LAK run on trigonal Ir2NiSi6 (space group #164) (remark: doubtful: it includes the strain energy of another functional's geometry) finished: heat of formation = -0.39 eV/atom
DFT-PBE run on orthorhombic YScInN3 (space group #65) finished: calculated VBM–CBM gap = 0.58 eV